Calculated properties

Task: estimate the hybrid DFT (HSE06) result for anorpiment (arsenic(III) sulfide) [P-1, triclinic].
Answer: theoretical band gap 2.63 eV
In the lab, As2S3 (monoclinic, P21/c) shows a band gap of 2.5 eV.

Task: estimate the the study of doping limits (r2SCAN+rVV10, against HSE06's band edges) result for Zn3I2O9 [R3, rhombohedral].
Answer: p-type doping limit above the valence-band top 1.65 eV